ScSAt (Pmmn) was studied in r2SCAN+rVV10, where its in-plane conduction-band effective mass equals 1.3 m_0, its density of states effective mass for electrons equals 3.8 m_0, its 300 K effective density of conduction-band states NC equals 1.8e+20 cm⁻³, its energy separation between the two lowest conduction bands equals 0.00 eV, its hole effective mass mp* equals 0.39 m_0 and its in-plane hole effective mass equals 0.30 m_0.